Computed values

## methylated a-SiO<sub>2</sub> representing SiOCH, with surface densities of 2.8 nm⁻² for Si-CH<sub>3</sub> and 1.4 nm⁻² for OH, reaction O-[C3H9Si]* + Co(iPr-amd)2 → O-Co(iPr-amd)* + [C3H9Si]iPr-amd (Co(iPr-amd)2 = bis(N,N'-diisopropylacetamidinato)cobalt) at a full inhibitor layer of (dimethylamino)trimethylsilane (bound by SiMe3(NMe2) + H* → SiC3H9* + C2H7N; 0.7 per nm²), 1.45 nm² slab cell, gas phase at 10 Pa
transition-state theory on rev-vdW-DF2//r2SCAN+rVV10 results
remark: not checked against measurements; one patch of a glass that a learned potential made; the slab may have a lower form; with estimated vibrations
log10(net TOF / s⁻¹) at 150 °C, without competing reactions: -25.5
log10(net TOF / s⁻¹) at 250 °C, without competing reactions: -21.5
log10(net TOF / s⁻¹) at 350 °C, without competing reactions: -18.8